DFT results

Nb5GaSn2 (I4/mcm) (r2SCAN structure) was studied in LAK + Boltzmann transport with a constant mean free path (remark: not checked against measurements), where its transverse orbital magnetoresistance Δρ/ρ (averaged over three axes, with field times mean free path at 100 T nm) equals 4.8 %, its transverse orbital magnetoresistance Δρ/ρ (averaged over three axes, with field times mean free path at 1000 T nm) equals 73 %, its longitudinal orbital magnetoresistance Δρ/ρ (averaged over three axes, with field times mean free path at 100 T nm) equals 2.2 % and its longitudinal orbital magnetoresistance Δρ/ρ (averaged over three axes, with field times mean free path at 1000 T nm) equals 22 %.

the gas-phase reaction [BiI3]2 → 2 BiI3 was studied in a collision-limit estimate on ωB97M-V//PBE0-D3(BJ) (remark: not checked against measurements; at the collision or kT/h limit), where its log10 of an upper bound on the high-pressure rate constant in s⁻¹ (200 °C) equals 13.0.

a vacant Si site on the Si-terminated (10-11) facet of VSi2 in the C40 structure (lowest-energy displacement pattern found for the top atoms in the termination's own unit cell) was studied in PBEsol (remark: the same calculation in r2SCAN missed its lab check on pure metals' adatoms; uses lower magnetic states in which it wasn't relaxed; this form of the face wouldn't be stable in equilibrium; the path runs obliquely to this direction), where its migration barrier (along [010]) equals 1.31 eV, its activation energy of diffusion, formation plus migration (along [010], stoichiometric crystal at 300 °C) equals 1.65 eV, its migration barrier (across [010]) equals 1.31 eV and its activation energy of diffusion, formation plus migration (across [010], stoichiometric crystal at 300 °C) equals 1.65 eV.

the dissociation of adsorbed CH2CNCH into adsorbed CH2CNC and H on Ir(111) was studied in harmonic transition-state theory on RPBE//rev-vdW-DF2, where its log10 of the forward rate constant in s⁻¹ (200 °C) equals 5.5, its log10 of the forward rate constant in s⁻¹ (300 °C) equals 6.8, its log10 of the forward rate constant in s⁻¹ (400 °C) equals 7.7 and its log10 of the backward rate constant in s⁻¹ (300 °C, per site at unit coverages) equals 8.5.

Sn on Al's site in wurtzite AlN (P63mc) (charge -1, no free-carrier scattering, 1e20 defects/cm³) was studied in HSE06 (partly with r2SCAN force constants) + T-matrix and Boltzmann transport (remark: the same calculation in r2SCAN missed its lab check on dopants that give free carriers), where its mean phonon-defect scattering rate from the mass change alone (2 THz) equals 1.9 ns⁻¹, its mean phonon-defect scattering rate from the mass change alone (3 THz) equals 17 ns⁻¹, its mean phonon-defect scattering rate from the mass change alone (4 THz) equals 160 ns⁻¹, its mean phonon-defect scattering rate from the mass change alone (6 THz) equals 140 ns⁻¹, its mean phonon-defect scattering rate from the mass change alone (8 THz) equals 59 ns⁻¹ and its mean phonon-defect scattering rate from the mass change alone (12 THz) equals 69 ns⁻¹.

A Ga atom (bonded to 4 O at 1.84 to 1.88 Å) in reduced-density amorphous InGaZnO4 (ρ = 5.24 g cm⁻³) (pristine, quenched model 2) was studied in r²SCAN (remark: such values missed their lab check; a learned potential made the glass), where its quadrupole coupling C_Q of ⁷¹Ga equals 18.2 MHz and its field-gradient asymmetry η equals 0.74.

Within r2SCAN+rVV10, (tert-butyl)phosphine adsorbed on bare Si0.5Ge0.5(100), with buckled dimers (p(2×2)) (1.22 nm² cell) (remark: not checked against measurements; one random arrangement of the alloy) is found to have a molecular adsorption energy (negative if bound) of -1.80 eV.

the reaction 3 Rh(CH2CHCH2)3(g) + 4 SiH4(g) → Rh3Si4(s) + 9 CH3CHCH2(g) + 7/2 H2(g) was studied in RPBE//rev-vdW-DF2 (remark: this method missed its lab check, putting depositions too far uphill), where its electronic reaction energy equals -11.98 eV, its reaction free energy with each gas at 1 bar (200 °C) equals -15.96 eV, its reaction free energy with each gas at 1 bar (300 °C) equals -16.87 eV and its reaction free energy with each gas at 1 bar (400 °C) equals -17.77 eV.

BI3/Mo(110) was studied in rev-vdW-DF2 (remark: some starts fell apart, so it may be short-lived), where its shortest bond from adsorbate I to surface Mo equals 2.83 Å and its longest I-B bond length within the adsorbate equals 2.22 Å.

Within LAK on r2SCAN geometries, an O atom (bonded to 3 In; 3.10 Å from the defect) at an O vacancy (charge 0; the missing O was bonded to 3 In; nearest metals In at 1.7 Å, In at 2.0 Å, In at 2.6 Å, In at 3.8 Å and In at 3.8 Å) in In2O3 (amorphous) (remark: such values missed their lab check; a learned potential made the glass; it may ionize in a larger cell) is found to have a quadrupole coupling C_Q of ¹⁷O of 4.09 MHz.

initially bare Al(111), after adsorbing 4.8 S per nm² (0.83 nm² cell) was studied in rev-vdW-DF2//r2SCAN+rVV10 (remark: r2SCAN+rVV10 missed its lab check on level shifts), where its work function equals 4.81 eV and its change in work function from the unmodified surface equals 0.57 eV.

the gas-phase dissociative ionization e⁻ + Ta(O)Me → TaMe + O⁺ + 2 e⁻ was studied in ωB97M-V//ωB97X-D3(BJ) (remark: not checked against measurements; spin-contaminated), where its thermochemical threshold energy at 0 K equals 21.60 eV.

the gas-phase reaction [InCl2(SH)]2 → 2 InCl2(SH) was studied in CCSD(T)//PBE0-D3(BJ) (remark: not checked against measurements), where its dissociation enthalpy at 298 K equals 139.9 kJ/mol.

The reaction SiMe3(NMe2) → C5H14NSi* + H* (by C-H scission; SiMe3(NMe2) = (dimethylamino)trimethylsilane) on bare CoSi2(111) with the surface stacking sequence Si/Co/Si (supercell area of 1.10 nm²) was studied in r2SCAN+rVV10, where its C-H distance at the transition state (a bond that the reaction breaks) equals 1.72 Å, its lower bound on the transition state's imaginary frequency equals 381 cm-1 and its zero-point correction to the transition-state energy (relative to the separated reactants) equals -0.14 eV.

planar-constrained hexagonal h-Al0.67Sc0.33N with 16.7% of the cations replaced by Ga (cell and ions relaxed to zero stress, single Al24Sc16Ga8N48 SQS cell) was studied in HSE06 on r2SCAN+rVV10 geometries (remark: not checked against measurements), where its highest filled level relative to the wurtzite phase's (aligned at the anions) equals 1.23 eV and its lowest empty level relative to the wurtzite phase's (aligned at the anions) equals -0.49 eV.

The point defect Co_{Ga} in β-Ga2O3 (C2/m, no. 12) (lowest-energy structure taken separately for each charge) was studied in HSE06 (remark: the supercell may bias an open shell's anisotropy; not checked against measurements), where its lowest principal value of the elastic dipole (positive if it expands the crystal) (charge +1, Fermi level at the valence band top) equals -6.4 eV, its middle principal value of the elastic dipole (positive if it expands the crystal) (charge +1, Fermi level at the valence band top) equals -5.3 eV and its highest principal value of the elastic dipole (positive if it expands the crystal) (charge +1, Fermi level at the valence band top) equals -5.1 eV.

The reaction Si-O + H2S → Si-SH + H-O of one molecule with one Si-O bond in low-k organosilicate glass (SiCOH) with a 2:3 CH3:Si ratio (Si27C18O45H54 supercell) (at one 1.64 Å bond selected for a low product energy, attacked Si coordinated by 3 O and 1 C, leaving O by 2 Si, Si–O–Si angle 134°) was studied in transition-state theory on r2SCAN+rVV10 (remark: not checked against measurements; the glass is a bond-switching model; rough, as the saddle's unstable mode wasn't resolved; no tunnelling or back reaction), where its log10 of the prefactor in s⁻¹ (including the zero-point term, 25 °C) equals 11.4, its log10 of the rate constant in s⁻¹ (once the molecule is beside the bond, 400 °C) equals -4.0, its log10 of the prefactor in s⁻¹ (including the zero-point term, 400 °C) equals 11.1, its log10 of the rate constant in s⁻¹ (once the molecule is beside the bond, 900 °C) equals 2.4 and its log10 of the prefactor in s⁻¹ (including the zero-point term, 900 °C) equals 11.0.

the gas-phase dissociative ionization e⁻ + Rh(C5Me5)(cod) → Rh(C5Me5) + cod⁺ + 2 e⁻ (cod: 1,5-cyclooctadiene) was studied in r2SCAN-D4//ωB97X-D3(BJ) (remark: not checked against measurements; the double hybrid and the other functionals disagree), where its thermochemical threshold energy at 0 K equals 12.30 eV.

Within ωB97M-V//r2SCAN+rVV10, the reaction Hf* + 4 F* + TMEDA(g) → Hf vacancy + HfF4(TMEDA)(g) (TMEDA = tetramethylethylenediamine) at a top Hf atom (originally bonded to 6 F) on amorphous-phase HfF4 (cell area 1.39 nm²) (remark: not checked against measurements; one site of one small amorphous model) is found to have an overall reaction energy per atom removed of 0.86 eV.

The C_{O}–Ga_{Si} center in alpha-quartz SiO2 (charge -1, C1 symmetry, atom: the defect's C, with 1 Si and 1 Ga as neighbours) was studied in r²SCAN, where its on-site force constant (stiffest axis, with all other atoms held) equals 40.3 eV/Å², its on-site force constant (middle axis, with all other atoms held) equals 8.67 eV/Å² and its on-site force constant (softest axis, with all other atoms held) equals 3.41 eV/Å².

Within ωB97M-V//r2SCAN+rVV10, a full inhibitor layer of butanethiol (bound by BuSH + OH* → C4H9S* + H2O) on Si(100)-(2×1):OH,H (one pair per dimer, OH confined to one side of the dimer row) (A = 1.18 nm², θ = 3.4 molecules nm⁻²) (remark: r2SCAN+rVV10 missed its lab check on layers' densities and losses; this layer may not form) is found to have a mean reaction energy per molecule of -0.23 eV and a reaction energy of putting back the most weakly held molecule of -0.21 eV.

Within RPBE//r2SCAN+rVV10, the etch step *RuCl2 + *Cl → RuCl3(g) (the Ru is an adatom, and takes Cl from the terrace) on Ru(0001) with 4.0 Cl per nm² on its terrace (1.01 nm² cell) (remark: not checked against measurements; a structure isn't fully relaxed; its electronic state is in doubt; other bonds change too) is found to have an activation barrier of 0.90 eV and a reverse barrier (from the adsorbed products) of 0.47 eV.

Within DD-PBE0, a self-trapped-hole peroxide center with net charge +2 in amorphous In-Ga mixed oxide ([In]:[Ga] = 1:1) (on atoms within a few Å of an O site at the VBM, initially bonded to Ga (1.85 Å), In (2.02 Å) and In (2.22 Å), EF at the CBM, relative to the pristine film) (remark: a learned potential made the glass; not checked against measurements, and a related check on crystals missed; one site in one model) is found to have a formation energy (charge +2) of 3.50 eV.

The reaction C2H2(g) → C2H2* (addition to dangling bonds; one C atom bonds to each site) at an atom of a step's edge and a top atom bonded to it (bare Si and bare C) on otherwise H-covered 4H-SiC(000-1) with bilayer steps (2.62 nm² cell) was studied in rev-vdW-DF2//r2SCAN+rVV10 (remark: r2SCAN+rVV10 missed its lab check on barriers), where its activation barrier (from the adsorbed state) equals 0.19 eV, its transition-state energy (relative to the separated reactants) equals -0.16 eV, its reverse barrier equals 2.55 eV and its overall barrier (largest rise from any state to a later one) equals 0.19 eV.

Within rev-vdW-DF2, SiHBr3(ads) → SiHBr2(ads) + Br(ads) on Si-terminated NbSi2(10-12) (remark: not checked against measurements) is found to have a reaction energy (each species adsorbed separately) of -1.35 eV.

polar orthorhombic (Pca21) ZrO2 with Gd on 3.12% of the cation sites and Nb on 3.12% of the cation sites (unstressed, one Zr30GdNbO64 special quasi-random structure, single-domain, long axis labelled 1, positive 3 along the polarization relative to the fluorite parent phase) was studied in r2SCAN+rVV10 (remark: not checked against measurements), where its piezoelectric constant d33 equals -2.8 pm/V, its piezoelectric constant d31 equals -3.1 pm/V, its piezoelectric constant d32 equals -3.1 pm/V, its piezoelectric constant d15 equals -3.1 pm/V, its piezoelectric constant d24 equals 8.9 pm/V and its piezoelectric constant d33,f of a clamped film (along c) equals -4.78 pm/V.

the addition RuO4(g) + H2O(g) → RuO3(OH)2(g) was studied in transition-state theory with Eckart tunneling on r2SCAN-D4//ωB97X-D3(BJ) (remark: not checked against measurements; may be far slower at low pressure), where its log10 of the rate constant in cm³ molecule⁻¹ s⁻¹ (100 °C, high-pressure limit) equals -28.0, its log10 of the rate constant in cm³ molecule⁻¹ s⁻¹ (200 °C, high-pressure limit) equals -24.8, its log10 of the rate constant in cm³ molecule⁻¹ s⁻¹ (300 °C, high-pressure limit) equals -22.7 and its log10 of the rate constant in cm³ molecule⁻¹ s⁻¹ (400 °C, high-pressure limit) equals -21.1.

the aqueous cleavage of the Si-O bond of SiF3-OH by OH⁻ (microsolvated by 3 extra waters, 1 mol/L etchant, associative route) was studied in PBE0-D3(BJ)/SMD//B3LYP-D4 (remark: this method missed its lab check; the change with temperature is unreliable), where its log10 of the Eyring rate per bond in s⁻¹ (80 °C, 1 mol/L of etchant) equals 3.0.

Within scalar-relativistic PBE0, a pair of neutral C and Sn atoms in vacuum (lowest electronic state found, classical scattering, repulsive part of the potential, vs. center-of-mass energy) (remark: not checked against measurements) is found to have a momentum-transfer cross section (at 100 eV) of 2.72 Å², a momentum-transfer cross section (at 300 eV) of 1.56 Å², a momentum-transfer cross section (at 1000 eV) of 0.758 Å² and a momentum-transfer cross section (at 3000 eV) of 0.330 Å².

The reaction O-[C3H9Si]* + HfCp2Me2 → O-Hf(C5H5)2Me* + [C3H9Si]Me (HfCp2Me2 = bis(cyclopentadienyl)dimethylhafnium) at a full inhibitor layer of (dimethylamino)trimethylsilane (bound by SiMe3(NMe2) + H* → SiC3H9* + C2H7N; 2.5 per nm²), less one molecule per cell, on amorphous HfO2 film surface with an areal OH density of 6.7/nm² (1.19 nm² supercell, gas pressure 10 Pa) was studied in transition-state theory on rev-vdW-DF2//r2SCAN+rVV10 (remark: not checked against measurements; a higher saddle may lie on the way; an unconfirmed saddle; one patch of a glass that a learned potential made; with estimated vibrations), where its log10 of the net rate per site in s⁻¹, ignoring competing reactions (150 °C) equals -32.6, its log10 of the net rate per site in s⁻¹, ignoring competing reactions (250 °C) equals -26.9 and its log10 of the net rate per site in s⁻¹, ignoring competing reactions (350 °C) equals -23.0.

Within optB88-vdW//rev-vdW-DF2, the reaction CH2CH* → CH2* + CH* on Al-terminated Al3Ta(110) (remark: not checked against measurements) is found to have a reaction energy (each species adsorbed separately) of -0.01 eV.

Within rev-vdW-DF2//r2SCAN+rVV10, AlMe3 adsorbed on chlorinated α-Al2O3(0001), with 5.1 terminal Cl and 5.1 bridging OH per nm² (adsorbed without dissociation, 0.73/nm²) (remark: not checked against measurements; counts from the monomer, though the vapour can be largely dimers; at best metastable, as a reacted form is lower in r2SCAN+rVV10) is found to have an adsorption energy (negative if bound) of -0.44 eV.